{"formula": "tetragonal Hf1 O4 Sn1", "sg": "P-4m2", "xc": "SCAN", "volume [Å³ per atom]": 11}